Task: estimate the DFT (r2SCAN) result for Pt₃Ni₂Au (space group P4/mmm) (at 10 GPa).
Answer: net magnetic moment 0.47 μB/atom

Q: What does r²SCANh give for Ba₂Er₂O₅ (space group C2/m)?
A: The net magnetic moment is 0.67 μB/atom.

Q: What does DFT-PBEsol give for CuNiO₂ (space group C2/m) (remark: doubtful: it relaxed to a cell whose proportions differ from the given one's by over 8%)?
A: The net magnetic moment is 0.24 μB/atom.

Q: What does DFT (LDA) give for V₂CoC (space group R3m) (on the lattice of V2IrC)?
A: The net magnetic moment is 0.10 μB/atom.

Q: What does rVV10+SOC give for Co₂CrTe₄ (space group P4̄2m) (remark: not the ground state)?
A: The net magnetic moment is 0.28 μB/atom.

Q: What does optB88-vdW give for Fe2Al3 (space group P-3m1) (remark: not the ground state)?
A: The net magnetic moment is 0.69 μB/atom.

Task: estimate the rVV10+U result for Ba₂HoSbO₆ (space group Fm3̄m) (remark: not the ground state).
Answer: net magnetic moment 0.40 μB/atom

Task: estimate the DFT-PBEsol result for RuRh₄Co₅ (space group P4/mmm) (remark: doubtful: it relaxed to a cell whose proportions differ from the given one's by over 8%).
Answer: net magnetic moment 1.22 μB/atom